Computed values

formula; symmetry; system; method; remark; top zone-centre optical mode [cm⁻¹]
MoSeTe; -; sheet; PBE; without LO-TO splitting; 316
alpha-Ti; P6₃/mmc; +1% biaxial strain in the (0001) plane, other dimensions held; MACE-MPA-0 (machine-learned potential); without LO-TO splitting; 109